## Mg at the Σ7 (321)[-111] symmetric tilt grain boundary in fcc Cu, substituting on the most open Cu site, one solute atom per 0.96 nm²
r2SCAN meta-GGA results
remark: this method missed its lab check
E_seg vs. substitutional solute in bulk Cu (E_seg < 0: segregation favored): -0.65 eV